At the r2SCAN level, ScMn6Ge6 (P6/mmm) shows an rms displacement of Sc along c at 298 K of 0.074 Å, an rms vibrational amplitude of scandium in a direction perpendicular to c at 298 K of 0.078 Å, an rms displacement of Mn along c at 298 K of 0.064 Å, an rms vibrational amplitude of manganese in a direction perpendicular to c at 298 K of 0.061 Å, an rms displacement of Ge along c at 298 K of 0.060 Å and an rms vibrational amplitude of germanium in a direction perpendicular to c at 298 K of 0.077 Å.
According to r2SCAN, Pu2Pd2In (P4/mbm) has a vibrational Helmholtz free energy at 50 K of 14 meV/atom, a vibrational Helmholtz free energy at 100 K of 6 meV/atom, a vibrational Helmholtz free energy at 200 K of -27 meV/atom, a vibrational Helmholtz free energy at 298 K of -72 meV/atom, a vibrational Helmholtz free energy at 600 K of -254 meV/atom and a vibrational Helmholtz free energy at 1000 K of -557 meV/atom.